First-principles data

HSE06 gives monoclinic MoIrCo (P21/m) a density of states within about 0.2 eV of the Fermi level of 0.474 states/eV per atom.
r2SCAN+D3(BJ) gives rhombohedral SbGaSe2Te (R3m) (at 4 GPa) (remark: doubtful: the average over energy may be far from the value at the Fermi level itself, and can even change the other way) a density of states within about 0.2 eV of the Fermi level of 0.240 states/eV per atom.